Calculated properties

KC (space group I41/acd), P at the C position (PC), 1-in-16 replacement
functional: r2SCAN+D4
theoretical largest gap near EF: 2.068 eV
theoretical E_LUMO − E_HOMO: 0.679 eV

YCoRuGe2(1 0 0) surface (space group I-4m2), 8.1 Å slab
functional: DFT (r2SCAN)
work function φ: 4.44 eV

cementite-type Cr3C(0 1 0) surface, 9.9 Å slab
functional: DFT (PBEsol)
work function φ: 4.23 eV

TaRuO4 (space group I41md), (110) surface, 9.6 Å film
functional: hybrid DFT (HSE06)
electron affinity: 6.15 eV

stannite Cu2ZnSiS4, Cl at the S position (ClS), 1-in-16 replacement
functional: PET-OMat-S (machine-learned potential)
energy of substitution: 0.83 eV

WMoS2Te2 (space group P2/m), sheet, 2 layers
functional: r2SCAN+D3(BJ)
electron affinity: 4.88 eV

A15 Nb3Si (space group Pm-3n), Cr substituting for Si, 1 in 8
functional: DFT (r2SCAN)
average DOS within approximately ±0.4 eV of the Fermi level: 0.918 states/eV per atom

Al2PAs (space group R-3m)
functional: PET-OMAD-S (machine-learned potential)
bulk modulus: 94 GPa